First-principles data

- step from cyclo[CH(O)CHCHCHCH]* and O* (initial state) to cyclo[CCHCH(O)CHCH]* and OH* (final state) on the Ir(100) facet: rev-vdW-DF2 (remark: this method missed its lab check; the barrier may be too low, as DFT didn't follow the whole path) reaction barrier referenced to the separately adsorbed reactants 1.23 eV